First-principles data

| Compound | Symmetry | Method | Remark | Result |
|---|---|---|---|---|
| La3ONS2 | C2/m | DFT (r2SCAN) | without LO-TO splitting | highest phonon wavenumber at q = 0 (without LO–TO splitting) 533 cm-1 |
| IrPtO4 | Fdd2 | DFT-PBEsol | - | ρ 11.79 g/cc; electronic DOS g(E_F) 0.36 per eV per atom |
| ScCoH3 | Cmcm | DFT (r2SCAN) | - | ρ 4.56 g/cc; cohesive energy of the solid 3.66 eV/atom |
| Ta2BSe2 | P6_3/mmc | r2SCAN+D4 | - | ρ 9.41 g/cc; energy relative to competing phases 296 meV atom⁻¹; electronic DOS g(E_F) 0.36 per eV per atom |
| BiScO3 | R3c | QSGW | - | calculated E_g 5.47 eV |
| PtBeSe2 | P4_2/mmc | DFT (r2SCAN) | - | ρ 7.75 g/cc; energy relative to competing phases 58 meV atom⁻¹; cohesive energy of the solid 4.25 eV/atom |
| GaMgGe | P-62m | DFT (r2SCAN) | - | mean atomic volume 19.0 A^3/atom |
| SnTl2P2S6 | P-3 | rev-vdW-DF2 | - | heat of formation -0.38 eV/atom |